Simulation summary

Q: What does r2SCAN give for Cr substituting for B in wurtzite BP (space group P63mc) (1 in 36)?
A: The net spin magnetic moment per cell is 3 Bohr magnetons and the largest local magnetic moment (spin contribution) is 2.457 Bohr magnetons.

Q: What does r2SCAN give for the (1 0 0) surface of ZrTiN (space group Pmn21, No. 31) (d_slab = 4.7 Å)?
A: The surface formation energy is 2.39 J/m^2.